First-principles data

Crystal, Case, Functional, Remark, Result
bimolecular gas-phase abstraction step H + MoOCl₃ → MoOCl₂ + HCl, -, PW6B95-D3(BJ)//ωB97X-D3(BJ), the same calculation in ωB97M-V missed its lab check on activation energies, "Δ‡H at 298 K (triplet PES, referenced to separated reactants) 11.1 kJ mol⁻¹"
zinc oxide, "O vacancy defect, M_tot = 0 μ_B at q = +2, M_tot = 1 μ_B at q = +1", r2SCAN meta-GGA, "one charge is never the lowest (negative U); such barriers missed their lab check, and real ones can be far lower", classical hole capture barrier at charge +1 from the configuration coordinate diagram 0.00 eV
gas-phase reaction SnH3(SiMe3) → SnH2 + SiHMe3, -, transition-state theory on ωB97M-V//PBE0-D3(BJ), not checked against measurements, log10[k∞(200 °C)/s⁻¹] -0.9; log10[k∞(300 °C)/s⁻¹] 1.6; log10[k∞(400 °C)/s⁻¹] 3.3
periodically repeated stack of (001)-oriented TiO₂ and ZrO₂ layers on a common anatase lattice, "3 and 1 cation planes in turn, stress-free, space group C2, the ideal anatase cell's axes a ≤ b", DFT (PBEsol), "the same calculation in r2SCAN+rVV10 missed its lab check; the cell is polar, so this may be a frozen ferroelectric's response", "a-axis soft-mode frequency 138 cm^-1; b-axis soft-mode frequency 138 cm^-1; soft phonon frequency for polarization along c 138 cm^-1; a-axis soft-mode contribution normalized to the a-axis ionic dielectric constant 0.10; soft-mode fraction of the ionic dielectric tensor component ε_ion,bb 0.10; soft-mode share of the c-axis lattice permittivity 0.12"